DFT results

gas-phase dissociative electron attachment e⁻ + ZnMe(CF3) → Zn(CF3) + CH3⁻ by r2SCAN-D4//ωB97X-D3(BJ) (remark: not checked against measurements) => thermochemical threshold energy at 0 K 3.06 eV
amorphous indium gallium zinc oxide with an atomic ratio of In:Ga:Zn = 5:1:3, Zn atom (bonded to 5 O at 1.95 to 2.19 Å), undefected host, quenched structure no. 4 by LAK on r2SCAN geometries (remark: such values missed their lab check; a learned potential made the glass) => quadrupole coupling C_Q of ⁶⁷Zn 21.7 MHz